Calculated properties

1. cubic ScCo4Zn (F-43m), +3% uniaxial strain along [111]: PET-OMat-S (machine-learned potential) volume 13.1 Å³/atom
2. tetragonal PtNiCu2 (P4/mmm): r2SCAN meta-GGA volume 12.2 Å³/atom